Simulation summary

At the rev-vdW-DF2 level, substitutional H at a site 2.3 Å below the Pd(111) surface (H in a side position in the vacancy, including vacancy formation) shows a height of H relative to the top atomic plane of the clean surface of -0.83 angstrom, a displacement Δr of H from its nominal lattice site of 1.43 angstrom, a shortest H–Pd distance of 1.78 angstrom, a Bader charge of the hydrogen atom of 0.00 e and a largest shift in a host atom's position of 0.07 angstrom.
According to rev-vdW-DF2, Al-terminated γ-TiAl(110) with subsurface interstitial H (indices of the four-atom cell, the most weakly bound atom of an adsorbed layer of 10.2 H atoms/nm² (7 per cell), with the others left on the surface, most stable site 2.15 to 5 Å deep) has a height of H relative to the top atomic plane of the clean surface of -5.54 angstrom, a shortest H–Ti distance of 1.98 angstrom, a shortest H–Al distance of 2.08 angstrom, a d(H–H) to the nearest other atom of the adlayer of 5.52 angstrom and a Bader charge of the hydrogen atom of -0.91 e.